* Ca5VP4 [R-3m, No. 166]: r2SCAN density 2.15 g/cm³, energy above competing phases 303 meV/atom, cohesive energy 3.83 eV/atom
* BiCu2InTe4 [R-3m, No. 166]: r2SCAN+rVV10 density 7.86 g/cm³, energy above competing phases 124 meV/atom, cohesive energy 3.07 eV/atom, states at Fermi level 0.40 per eV per atom